{"formula": "monoclinic Bi2ThO5", "sg": "C2/m, monoclinic", "xc": "r2SCAN+U", "magnetic moment [μB per atom]": 0.0}
{"formula": "monoclinic RbY3Hf2O9", "sg": "P21/m, monoclinic", "xc": "DFT (PBEsol)", "shear modulus [GPa]": 66, "E-modulus [GPa]": 169}
{"formula": "NbP", "sg": "P63/mmc", "case": "(11-24) surface", "xc": "DFT (r2SCAN)", "surface energy per unit area [J/m^2]": 1.1}
{"formula": "tetragonal palladium monoselenide", "sg": "P42/m, tetragonal", "lab value": "density = 7.8 g/cm³", "xc": "DFT (r2SCAN)", "ρ [g/cm3]": 7.68, "E_hull (compound itself excluded from the hull) [meV per atom]": -22, "cohesive energy [eV atom⁻¹]": 3.70, "Fermi-level density of states [per eV per atom]": 0.05}
{"formula": "BiScO4", "sg": "Cmmm", "xc": "r2SCAN+rVV10", "atomic volume [Å3/atom]": 13}
{"formula": "monoclinic Cs2GeSe3", "sg": "C2/m, monoclinic", "xc": "DFT (r2SCAN)", "B_0 [GPa]": 13}
{"formula": "monoclinic Nb3O7", "sg": "C2/m, monoclinic", "xc": "DFT (r2SCAN)", "calculated electronic band gap [eV]": 0.0}
{"formula": "tetragonal TaNi5Te2", "sg": "I4/mmm, tetragonal", "xc": "DFT (r2SCAN)", "magnetic moment [μB per atom]": 0.0}
{"formula": "SrZrO3", "sg": "R-3", "xc": "hybrid DFT (HSE06)", "calculated smallest direct band-gap energy E_g,dir [eV]": 6.39}
{"formula": "CuNi3O7", "sg": "Cm", "xc": "hybrid DFT (HSE06)", "largest site-resolved magnetic moment [Bohr magnetons]": 1.11, "volume magnetization μ_0M [T]": 0.00, "energy by which FM order is favored over the best competing order [meV per magnetic atom]": -21}
{"formula": "monoclinic Al2GeO5", "sg": "C2/c, monoclinic", "xc": "DFT (r2SCAN)", "ρ [g/cm3]": 4.76, "E_hull (compound itself excluded from the hull) [meV per atom]": 29, "cohesive energy [eV atom⁻¹]": 5.89}
{"formula": "triclinic Ni2Si4O11", "sg": "P1, triclinic", "xc": "r2SCAN+U", "largest site-resolved magnetic moment [Bohr magnetons]": 1.70, "volume magnetization μ_0M [T]": 0.21}
{"formula": "orthorhombic GaBAs2", "sg": "Pna21, orthorhombic", "xc": "hybrid DFT (HSE06)", "calculated smallest direct band-gap energy E_g,dir [eV]": 1.48, "calculated band-gap energy (incl. SOC) [eV]": 1.37}
{"formula": "trigonal yttrium oxytelluride", "sg": "P-3m1, trigonal", "case": "H interstitial (H_i)", "xc": "the study of a defect (r2SCAN+rVV10, against HSE06's band edges)", "defect formation enthalpy at mid-gap E_F under the growth conditions most favourable to the defect [eV]": 0.44}
{"formula": "tetragonal LaNbMoAl4", "sg": "I-4m2, tetragonal", "xc": "DFT (r2SCAN)", "formation enthalpy [eV atom⁻¹]": -0.4}
{"formula": "orthorhombic Cs6Cu3MnTa2Se4S8", "sg": "Fddd, orthorhombic", "xc": "DFT (r2SCAN)", "atomic volume [Å3/atom]": 32}